When Na<sub>4</sub>SiGeS<sub>4</sub>O<sub>2</sub> [Cm, No. 8] is calculated with DFT-r2SCAN (remark: doubtful: it includes the strain energy of another functional's geometry), the energy of mixing from Na4SiGeO6 and Na4SiGeS6 in the Cm structure is -46.10 meV/atom.